Compound	Symmetry	System	Theory	Total net spin on boron atoms [electrons]	Total net spin on nitrogen atoms [electrons]	Total net spin on oxygen atoms [electrons]	Total net spin on silicon atoms [electrons]
h-boron nitride	P6₃/mmc, #194	O-Si pair (O_N–Si_B), S = 1/2 center of roughly Cs symmetry in charge state +1, lattice constants from experiment	HSE06	0.08	0.27	0.07	0.58